With r2SCAN, we obtain for Mo3Ni2AgAl15 (Cm) an avg. NN distance at the Mo site (12 neighbors) of 2.796 Å.
Calculations on TiMoAl6 (C2/m) with r2SCAN yield an avg. NN distance at the Mo site (12 neighbors) of 2.786 Å.
Calculations on NiW$_{3}$Mo$_{2}$ (Amm2) (under an applied pressure of 8 GPa) with PBEsol (remark: doubtful: the cells may differ in a second way, such as a distortion that only some of them made, so their differences needn't come from the stated change) yield an avg. NN distance at the Mo site (12 neighbors) of 2.796 Å.